Computed values

[a mean-field microkinetic model on r²SCAN+rVV10//rev-vdW-DF2 (worse than guessing on published processes)] thermal atomic layer deposition of Ti5Si3 from TiI4 followed by SiH2I2 on the mixed Si/Ti-terminated Ti5Si3(0001) surface, doses: 10 Pa for 2 s then 100 Pa for 10 s, with 5 s purges (remark: this model missed its lab check; no growth of Ti5Si3; that may be false, as this functional puts deposition too far uphill): net Si deposition per ALD cycle at 100 °C = 0.00 atoms/nm², net Ti deposition per ALD cycle at 100 °C = 0.00 atoms/nm², net Si deposition per ALD cycle at 200 °C = 0.00 atoms/nm², net Ti deposition per ALD cycle at 200 °C = 0.00 atoms/nm², net Si deposition per ALD cycle at 300 °C = 0.24 atoms/nm², net Ti deposition per ALD cycle at 300 °C = 0.12 atoms/nm²